Simulation summary

| Crystal | Case | Functional | Remark | Result |
|---|---|---|---|---|
| O-vacancy defect near the interface between Al2O3 and Si(001) | at 1.0 Å from interface 2 into a-Al2O3 (bottom Si(001) face / a-Al2O3), site bonded to 2 Al plus 1 Si | HSE06 | one site in one model; this method missed its lab check | isotropic Si-29 hyperfine coupling of the atom with the most spin (charge state +1) -262.3 MHz |
| interstitial H near the interface of SiO2 on Si(001) (model 2) | 1.1 Å into the Si from interface 1, bonded to 2 Si at charge +1, bonded to 1 Si at charge -1 | HSE06 | one site in one model; this method missed its lab check | isotropic Si-29 hyperfine coupling of the atom with the most spin (charge state 0) -176.3 MHz |
| interstitial O near the Si(001)/HfSiO4 interface | 0.5 Å into the Si from interface 2 (lower Si(001) face against HfSiO4), q=+2 bonding 3 Si, q=-2 bonding 2 Si | HSE06 | one site in one model; its rebonding leaves an atom further out short of a bond; this method missed its lab check | isotropic Si-29 hyperfine coupling of the atom with the most spin (charge state -1) -194.0 MHz |
| V_Si plus added H close to the interface between Si2N2O and Si(001) | depth in Si = 3.5 Å, relative to interface 1 | HSE06 | one site in one model; this method missed its lab check | isotropic Si-29 hyperfine coupling of the atom with the most spin (charge state -2) -508.0 MHz |